Computed values

Task: estimate the r²SCAN result for KScP2O7 (P21/c).
Answer: 2p-projected electron count per O site in the occupied bands 5.0 and barycentre of the filled part of the O 2p band referenced to the valence band edge E_v -2.67 eV

Q: What does r²SCAN+rVV10 give for Ga2ZrBr4Cl2 (C2/m)?
A: The 4s-projected electron count per Ga site in the occupied bands is 1.9, the barycentre of the filled part of the Ga 4s band referenced to the valence band edge E_v is -2.65 eV, the 4p-projected electron count per Ga site in the occupied bands is 0.8, the 4d-projected electron count per Zr site in the occupied bands is 2.5, the 4p-projected electron count per Br site in the occupied bands is 5.3 and the barycentre of the filled part of the Br 4p band referenced to the valence band edge E_v is -1.98 eV.

Task: estimate the r²SCAN result for TiPd8Sn2 (C2/m).
Answer: 5p-projected electron count per Sn site in the occupied bands 2.6 and mean energy of the filled tin 5p states measured from the Fermi level -3.91 eV

Task: estimate the r²SCAN+rVV10 result for Bi4As3 (R-3m).
Answer: 4p-projected electron count per As site in the occupied bands 3.5 and mean energy of the filled arsenic 4p states measured from the Fermi level -3.22 eV

Q: What does r²SCAN+rVV10 give for Cs2PaSeI5 (I4mm)?
A: The 5p-projected electron count per Cs site in the occupied bands is 6.0, the barycentre of the filled part of the Cs 5p band referenced to the valence band edge E_v is -7.73 eV, the 6d-projected electron count per Pa site in the occupied bands is 2.9, the 5f-projected electron count per Pa site in the occupied bands is 1.7, the barycentre of the filled part of the Pa 5f band referenced to the valence band edge E_v is -0.90 eV and the 4p-projected electron count per Se site in the occupied bands is 4.4.

Q: What does r²SCAN give for La2Mn12P7 (P-6)?
A: The 5d-projected electron count per La site in the occupied bands is 2.6, the mean energy of the filled lanthanum 5d states measured from the Fermi level is -3.26 eV, the 4f-projected electron count per La site in the occupied bands is 0.2, the mean energy of the filled lanthanum 4f states measured from the Fermi level is -2.24 eV, the 3d-projected electron count per Mn site in the occupied bands is 5.7 and the mean energy of the filled manganese 3d states measured from the Fermi level is -2.91 eV.

Task: estimate the r²SCAN result for BaAu3Sn (I4mm).
Answer: 5p-projected electron count per Sn site in the occupied bands 3.3 and mean energy of the filled tin 5p states measured from the Fermi level -3.00 eV

Task: estimate the r²SCAN result for W2RhB2 (P4/mbm).
Answer: 5d-projected electron count per W site in the occupied bands 4.8, mean energy of the filled tungsten 5d states measured from the Fermi level -3.63 eV, 4d-projected electron count per Rh site in the occupied bands 8.0, mean energy of the filled rhodium 4d states measured from the Fermi level -4.13 eV, 2p-projected electron count per B site in the occupied bands 2.6 and mean energy of the filled boron 2p states measured from the Fermi level -5.12 eV

Task: estimate the r²SCAN+rVV10 result for CaLa2GaN (P4/mmm).
Answer: 4p-projected electron count per Ga site in the occupied bands 2.6, mean energy of the filled gallium 4p states measured from the Fermi level -0.83 eV, 2p-projected electron count per N site in the occupied bands 4.2 and mean energy of the filled nitrogen 2p states measured from the Fermi level -2.85 eV

Q: What does r²SCAN give for G-phase Nb6Ni16Si7?
A: The 4d-projected electron count per Nb site in the occupied bands is 4.3, the mean energy of the filled niobium 4d states measured from the Fermi level is -2.88 eV, the 3d-projected electron count per Ni site in the occupied bands is 8.9, the mean energy of the filled nickel 3d states measured from the Fermi level is -2.56 eV, the 3p-projected electron count per Si site in the occupied bands is 3.2 and the mean energy of the filled silicon 3p states measured from the Fermi level is -4.74 eV.

Task: estimate the r²SCAN result for Sr2Mg4InGe3 (P-4m2).
Answer: 4p-projected electron count per Ge site in the occupied bands 4.2 and mean energy of the filled germanium 4p states measured from the Fermi level -1.98 eV

Task: estimate the r²SCAN+rVV10 result for Cl (Cmce).
Answer: 3p-projected electron count per Cl site in the occupied bands 4.9 and barycentre of the filled part of the Cl 3p band referenced to the valence band edge E_v -2.50 eV